Formula; Symmetry; Method; Result
Pb3Bi(PO4)3; Cc; DFT-PBEsol; formation energy -1.96 eV per atom
filled skutterudite CeFe4P12; Im-3, no. 204; DFT-r2SCAN; volume 13.7 Å³ per atom